Simulation summary

* L21 FeCo₂Ga, -1.5% uniaxial strain along [111]: CHGNet 0.3.0 (machine-learned potential) lowest zone-center optical phonon frequency (negative if imaginary) 128.7 cm⁻¹
* KCuS (space group Pnma, orthorhombic): B3PW91 calculated bandgap energy 3.42 eV
* MgCdZnSe₃ (space group P3m1, trigonal): SCAN CBM effective mass 0.13 m_e
* wurtzite CdSe (space group P63mc), +2.25% shear strain between [1-100] and [0001]: DFT-HSE06 calculated direct band gap 1.552 eV; vs measured: unstrained CdSe (wurtzite, P63mc): band gap = 1.73 eV
* MgPdAu6 (space group I4/mmm): DFT-PBEsol lowest zone-center optical phonon frequency (negative if imaginary) 53.65 cm⁻¹
* BaMgO₂ (space group P4/nmm, tetragonal): DFT-r2SCAN (remark: doubtful) directional harmonic mean hole mass ⟨1/mh*⟩⁻¹ 1.535 m_e
* ordered In₀.₅Al₀.₅P (space group P4̄m2, tetragonal): DFT-PBEsol (remark: without LO-TO splitting) maximum zone-center phonon frequency (no LO-TO splitting) 422 cm⁻¹
* ordered In₀.₇₅Ga₀.₂₅Sb (space group I4̄2m, tetragonal): TM (remark: doubtful: it includes the strain energy of another functional's geometry) E_form -0.03 eV atom⁻¹
* RbGe₂N₂I₃ (space group Pmmn, orthorhombic): DFT-r2SCAN (remark: doubtful: it includes the strain energy of another functional's geometry) E_form -0.04 eV atom⁻¹
* FeIr₃ (space group P4/mmm, tetragonal), +2.25% biaxial strain in the (001) plane: DFT (LDA) DOS within ~0.4 eV of EF 1.170 states/eV per atom, highest spin moment of any atom 1.998 μB
* CdSnCl₆ (space group R3̄, rhombohedral): TM E_form -1.11 eV atom⁻¹
* Ta₂VRu₃Co₃Pt₃ (space group P1̄, triclinic): DFT-PBEsol incompressibility 293 GPa
* MoRuAg (space group I4mm): DFT-HSE06 volume per atom 15.7 A^3/atom
* LaZrCo₂ (space group P4/mmm, tetragonal): DFT-PBEsol DOS within ~0.2 eV of EF 0.943 states/eV per atom, Voigt–Reuss–Hill shear modulus 17.95 GPa, polycrystalline Young's modulus (Hill) 51.15 GPa, stiffness matrix element C11 167.6 GPa, stiffness matrix element C12 82.26 GPa, stiffness matrix element C13 82.67 GPa
* MgSnPAs (space group I2₁2₁2₁, orthorhombic): DFT-PBEsol (remark: doubtful) low-frequency dielectric constant 13.2
* GeSiC (space group Imm2), +3% uniaxial strain along [100]: DFT-r2SCAN DOS within ~0.2 eV of EF 0.015 states/eV per atom, strain energy per atom 10.08 meV atom⁻¹, uniaxial stress (+ tensile, − compressive) 7.500 GPa
* LaAu5 (space group F-43m): PET-MAD-S 1.6 (machine-learned potential) volume per atom 20.6 A^3/atom
* Al₃N₂P (space group P3m1, trigonal): DFT (LDA) DOS within ~0.4 eV of EF 0.063 states/eV per atom
* K₂InF₅ (space group P4/mmm, tetragonal): DFT (LDA) volume per atom 17.6 A^3/atom
* YAu (space group Cmcm), on the lattice of YPd: DFT-r2SCAN lowest zone-center optical phonon frequency (negative if imaginary) 76.56 cm⁻¹
* Sr₂IrO₃ (space group Immm, orthorhombic): DFT-r2SCAN (remark: without LO-TO splitting) maximum zone-center phonon frequency (no LO-TO splitting) 791 cm⁻¹
* YScV₂O₈ (space group I4̄, tetragonal), +0.75% biaxial strain in the (001) plane: DFT-HSE06 calculated bandgap energy 4.05 eV
* AuCd2GaTe4 (space group I-42m): DFT-HSE06 E_form -0.45 eV atom⁻¹
* Ti₃SSe₃Te₂ (space group P3m1, trigonal): rVV10 incompressibility 35 GPa